First-principles data

With HSE06@PBE, we obtain for a (100) slab of Mg1 Nb1 O6 Ta1 (space group No. 113) (thickness t = 4.7 Å) a computed minimum vertical band gap of 5.109 eV.

With PET-OMat-S (machine-learned potential), we obtain for Ni2Al5 (space group R-3m) a second-order elastic constant C44 of 49.31 GPa, a Voigt-Reuss-Hill Poisson ratio ν_VRH of 0.316, a polycrystalline longitudinal elastic wave velocity vl of 6.361 km s⁻¹, a shear sound speed (polycrystalline) of 3.297 km s⁻¹ and a Debye temperature from elastic constants of 454.0 K.

With DFT-LDA, we obtain for a Si substitutional on Al (site 2 of 4) in Al4 Ga1 N6 Y1 (space group No. 8) (site fraction 1/8) (remark: doubtful: it includes the strain energy of another functional's geometry) a substitution energy of 2.5 eV.

With r2SCAN meta-GGA, we obtain for Al2 B4 N3 P3 (space group No. 8) a mean density of states in a window of roughly ±0.4 eV centred on EF of 0.079 states/eV per atom.

Calculations on Ga1 In1 O3 (space group No. 148) with PBE0@PBE yield a computed energy band gap of 3.7 eV. In the lab, Ga1 In1 O3 (β-Ga2O3 type, C2/m) shows a band gap of 3.3 eV (approximate).

With DFT (PBE), we obtain for the (010) surface of CoCuAl2 (space group Pmc21) (5.1 Å film) a specific surface energy of 1.6 J/m2.

With DFT (PBEsol), we obtain for the (11-20) surface of wurtzite InSb (space group P63mc) (9.2 Å film) a computed minimum vertical band gap of 1.068 eV. In experiments on bulk InSb (sphalerite, F-43m), the band gap is 0.18 eV (at Γ).

With DFT-LDA, we obtain for a sheet of Al2 S1 Se1 (space group No. 160) (1L nanosheet) an ionisation energy of 6.2 eV.

Calculations on a neutral N vacancy (site 1 of 6) in HfZrMoN3 (space group P3m1) (48-atom cell, from the pure elements) with optB88-vdW (remark: doubtful: it includes the strain energy of another functional's geometry) yield an E_f of 3.9 eV.

With DFT (PBE), we obtain for a (11-20) slab of Bi2 Ca1 Zr1 (space group No. 166) (thickness t = 6.5 Å) a mean density of states in a window of roughly ±0.2 eV centred on EF of 0.918 states/eV per atom.

With DFT (PBEsol), we obtain for a (11-20) slab of Pb1 Sn1 Te2 (space group No. 166) (thickness t = 6.8 Å) a vacuum work function of 4.4 eV.

With DFT (PBEsol), we obtain for ilmenite-type MgSnO3 (space group No. 148) an average volume per atom of 11 Å³/atom.

Calculations on B4 Sc1 Y1 (space group No. 71) with DFT (PBEsol) yield a mean density of states in a window of roughly ±0.4 eV centred on EF of 0.318 states/eV per atom, a direction-averaged Drude plasma frequency of 5.235 eV, a direction-averaged resistivity scaling figure of merit (ρ0λ) of 10.81 10⁻¹⁶ Ω m² and a mixing energy relative to ScB2 and YB2 in the P6/mmm structure of 39.53 meV per atom.

With DFT-LDA, we obtain for a (110) slab of Ge2 W1 (space group No. 139) (thickness t = 7.0 Å) a computed energy band gap of 0.0 eV.

Calculations on a (100) slab of As1 Ga1 In2 Sb2 (space group No. 44) (thickness t = 8.9 Å) with DFT (PBE) yield a computed minimum vertical band gap of 0.738 eV.

Calculations on Li1 Na1 O6 Ta2 (space group No. 146) with DFT (PBEsol) yield a density of 7.148 g/cm3, an average nearest-neighbour interatomic distance of 1.992 Å, an a-axis lattice constant of 5.345 Å, a c of 13.74 Å, a mean bond length at the Li site for 6-fold coordination of 2.226 Å and a mean bond length at the Na site for 6-fold coordination of 2.429 Å.

With DFT (PBEsol), we obtain for a Zn substitutional on In in Al1 In1 O3 (space group No. 161) (site fraction 1/8) a substitution energy of 2.3 eV.

With DFT (PBE), we obtain for the (10-10) surface of LiPt2Sn (space group P63/mmc) (11.7 Å film) an average nearest-neighbour interatomic distance of 2.674 Å, a distance between the top and bottom atomic planes of the slab of 10.06 Å and a smallest interatomic separation of 2.586 Å.

Calculations on Hg2MnReO6 (space group Fm-3m) with WC (remark: not the ground state; doubtful: it includes the strain energy of another functional's geometry) yield a mixing energy relative to HgReO3 and HgMnO3 in the Pm-3m structure of -36.55 meV per atom.

Calculations on the (11-20) surface of CoAg (space group P-6m2) (4.0 Å film) with DFT (PBEsol) yield a vacuum work function of 4.5 eV.

With DFT (PBEsol), we obtain for SnGeSi2O8 (space group C2) a density of 3.386 g/cm3, an average nearest-neighbour interatomic distance of 1.666 Å, an a-axis lattice constant of 7.136 Å, a unit-cell edge length b of 7.121 Å, a c of 7.248 Å and a β angle of the conventional unit cell of 90.00 °.

Calculations on the (001) surface of Cu2NiSn (space group Cmcm) (8.6 Å film) with DFT (PBEsol) (remark: doubtful: it includes the strain energy of another functional's geometry) yield a specific surface energy of 1.3 J/m2.

With DFT (PBE), we obtain for Hf1 N3 Ti1 Zr1 (space group No. 156) a mean density of states in a window of roughly ±0.4 eV centred on EF of 0.337 states/eV per atom.

Calculations on a sheet of 1T-Nb2CS2 (space group P-3m1) (3 layers) with r2SCAN meta-GGA yield a vacuum work function of 5.7 eV.